Rb4SeTe (space group R-3m) by DFT-LDA (remark: doubtful: it includes the strain energy of another functional's geometry) → formation energy per atom -1.04 eV/atom
tetragonal Ag2HgGeTe4 (space group I-42m, No. 121) by DFT (PBEsol) → frequency of the lowest Γ-point optical mode (negative values denote imaginary frequencies) 23.11 1/cm